Computed values

| formula | space group | case | functional | result |
|---|---|---|---|---|
| TaNb₂C₃(001) | No. 139 | 20.2 Å thin film | PBEsol+SOC | theoretical band gap Eg 0.00 eV |
| Li₂RhGa(110) | No. 216 | 6.3 Å thin film | r2SCAN meta-GGA | E_vac − EF 3.70 eV |
| Ti₂Ga | No. 194 | - | rVV10 | density of electronic states g(E) within roughly 0.2 eV on either side of the Fermi level 1.185 states/eV per atom |
| calcite-type gallium orthoborate | - | neutral vacant boron site, 40 atoms/cell | DFT (PBE) | average outward displacement of the defect's nearest neighbors 0.068 Å; maximum atomic displacement in the host lattice 0.068 Å |
| Rh₂CdPb₃(110) | No. 42 | 10.0 Å thin film | DFT (PBEsol) | E_vac − EF 4.12 eV |
| Mg₂SnGeN₄ | No. 7 | - | DFT (PBEsol) | volume per atom 12.9 Å³ per atom |
| Mg₃Zn₂O₅ | No. 12 | - | r2SCAN meta-GGA | a 9.911 Å; b 2.996 Å; cell parameter along the c axis 7.328 Å; theoretical density 4.977 g/cm^3; average distance from each atom to its closest neighbor 2.103 Å; lattice parameter β (conventional cell) 119.5 deg |
| AgCuNiSn(110) | No. 216 | 6.7 Å thin film | DFT (PBE) | E_vac − EF 4.57 eV |